{"formula": "Sn5Ge3", "sg": "P-43m", "xc": "DFT (LDA)", "Hill shear modulus [GPa]": 33.40, "Young's modulus (Voigt–Reuss–Hill average) [GPa]": 82.65, "single-crystal elastic constant C11 [GPa]": 84.98, "single-crystal elastic constant C12 [GPa]": 36.20, "single-crystal elastic constant C44 [GPa]": 41.23, "Poisson's ratio (Voigt–Reuss–Hill average)": 0.237}